DFT results

| Formula | Symmetry | Case | Functional | Remark | Electron work function [eV] | experimental value |
|---|---|---|---|---|---|---|
| (100)-oriented AsGa2InN2 surface | Imm2 | 5.2 Å film | r2SCAN+SOC | doubtful | 4.6 | - |
| (100)-oriented rutile O2Ru surface | - | 11.2 Å film | DFT (LDA) | - | 6.0 | O2Ru (tetragonal, P42/mnm): work function = 5.2 eV |
| NbW2Mo3 | Cmmm | (010) surface, 9.5 Å film | HSE12s+SOC | - | 3.8 | - |
| (010)-oriented Ca3Sr4Zn2 surface | C2/m | 8.5 Å film | DFT-r2SCAN | - | 2.7 | - |